interstitial O near the interface of orthorhombic Hf0.5Zr0.5O2(100) on amorphous SiO2, 1.6 Å into the orthorhombic Hf0.5Zr0.5O2 from interface 2, bonded to 2 Hf + 1 O + 1 Zr at charge +2, bonded to 1 Hf + 2 Zr at charge -2 by r²SCAN (remark: one site in one model; shallow levels aren't counted; includes a wider rearrangement of the stack; the defect moves or rebonds away from this site) -> thermodynamically stable charge state at E_F = E_VBM of orthorhombic Hf0.5Zr0.5O2 1 e, equilibrium defect charge state for E_F at the orthorhombic Hf0.5Zr0.5O2 CBM -2 e
gas-phase reaction between Hf(CH3O)4 and OH yielding Hf(CH3O)3(HCHO) and H2O by abstraction by r2SCAN-D4//ωB97X-D3(BJ) (remark: the same calculation in ωB97M-V missed its lab check on transition metals' reaction enthalpies) -> 298 K reaction enthalpy -105.5 kJ mol⁻¹